r2SCAN+D4 run on tantalum selenide TaSe [R-3m] finished: formation enthalpy = -0.69 eV/atom